DFT results

[GFN1-xTB (tight binding)] gallium mononitride, (0001) plane strained biaxially by -1%: ΔE vs. the undeformed cell = 1.773 meV per atom, half-trace of the in-plane stress tensor (compression negative) = -2.223 GPa
[PBEsol] monoclinic Ge2STe (Cm), (001) plane strained biaxially by -1%: ΔE vs. the undeformed cell = 1.294 meV per atom, half-trace of the in-plane stress tensor (compression negative) = -0.822 GPa
[PBEsol] thiogallate-type cadmium aluminum sulfide, (110) plane strained biaxially by +1%: ΔE vs. the undeformed cell = 1.006 meV per atom, half-trace of the in-plane stress tensor (compression negative) = 0.826 GPa
[PBEsol] TaNbRu2 (P4/mmm), -0.8% biaxial strain in the (001) plane (remark: doubtful): ΔE vs. the undeformed cell = 2.113 meV per atom
[SevenNet-l3i5 (machine-learned potential)] hexagonal titanium(II) selenide (P6_3/mmc), (0001) plane strained biaxially by +1.2%: ΔE vs. the undeformed cell = 2.259 meV per atom, half-trace of the in-plane stress tensor (compression negative) = 1.639 GPa
[PET-OMAD-S+D3(BJ) (machine-learned potential)] rhombohedral In2GaAl2N5 (R3m), (0001) plane strained biaxially by +1.2%: ΔE vs. the undeformed cell = 3.743 meV per atom, half-trace of the in-plane stress tensor (compression negative) = 3.964 GPa
[PET-OMAD-S (machine-learned potential)] Ti2CdPb (Pmmm), +0.75% biaxial strain in the (001) plane: ΔE vs. the undeformed cell = 0.971 meV per atom, half-trace of the in-plane stress tensor (compression negative) = 1.058 GPa
[MACE-MPA-0 (machine-learned potential)] hexagonal MnIn2TiO6 (P-6m2), uniaxial strain ∥ [11-20]: -3%: ΔE vs. the undeformed cell = 4.069 meV per atom, σ (uniaxial, tension positive) = -3.490 GPa